Formula & Symmetry & Functional & Binding energy of a hydrogen-like donor [meV] & Orbital radius of a hydrogen-like donor [Å] & Static permittivity that screens a point charge \\
\hline
NaLuO2 & C2/c & r2SCAN & 37.26 & 13.3 & 14.3 \\
scheelite zirconium germanate & - & r2SCAN & 118.97 & 3.6 & 17.1 \\
cubic indium germanate & - & r2SCAN & 9.68 & 37.6 & 19.8 \\
ilmenite-type magnesium metasilicate & - & r2SCAN & 86.72 & 8.9 & 9.3 \\